Task: estimate the PBEsol on HSE06 geometries result for Sr on Hf's site next to Ta on Hf's site in monoclinic HfO2 (P21/c) (charge -2, spin 1/2, about C1 symmetry, nucleus: Hf with 7 O at 2.05 to 2.23 Å, 3.4 Å from the atom with the most spin).
Answer: net spin on the atom (in its Voronoi cell) 0.012 electrons